First-principles data

formula  case  method  remark  electronic reaction energy [eV]  reaction free energy with each gas at 1 bar (200 °C) [eV]  reaction free energy with each gas at 1 bar (300 °C) [eV]  reaction free energy with each gas at 1 bar (400 °C) [eV]
molybdenum film growth reaction MoO2F2(g) + 3 H2(g) → Mo(s) + 2 H2O(g) + 2 HF(g)  -  RPBE//rev-vdW-DF2  this method missed its lab check, putting depositions too far uphill  0.72  1.05  1.02  0.99
the reaction Rh(cod)Cp(g) + 35/2 HCHO(g) → Rh(s) + 35/2 CO(g) + 13 CH4(g)  cod: 1,5-cyclooctadiene  optB88-vdW//rev-vdW-DF2  this method missed its lab check, putting depositions too far uphill  -7.47  -16.19  -17.91  -19.60
the reaction Ru(PhEt)(chd)(g) + 10 H2(g) → Ru(s) + C6H6(g) + 8 CH4(g)  PhEt: ethylbenzene, chd: 1,3-cyclohexadiene  rev-vdW-DF2  this method missed its lab check, putting depositions too far uphill  -8.49  -6.62  -6.52  -6.38